Calculated properties

Y2Pd4Al5 [Fmmm] by DFT-r2SCAN → DOS at E_F 0.29 per eV per atom
Ag₃MnBr₂F₆ [C2/m, No. 12] by r2SCAN+U → DOS at E_F 0.46 per eV per atom
intermetallic MgAu₃Zn [P2₁/m, No. 11] by DFT-r2SCAN → DOS at E_F 0.23 per eV per atom
Sr₂PdAu₃Ge₄ (strontium palladium gold germanide) [P4̄m2, No. 115] by DFT-r2SCAN → DOS at E_F 0.45 per eV per atom
Cr2RhIr5 [Amm2] by DFT-r2SCAN → DOS at E_F 0.76 per eV per atom
Tl₃Ba₂NpTe₆ (thallium barium neptunium telluride) [C2/m, No. 12] by r2SCAN+rVV10 → DOS at E_F 0.52 per eV per atom
intermetallic Y₂MgPd₄Ga₃ [P4̄m2, No. 115] by DFT-r2SCAN → DOS at E_F 0.51 per eV per atom
intermetallic SrScPd [P4/nmm, No. 129] by DFT-r2SCAN → DOS at E_F 0.91 per eV per atom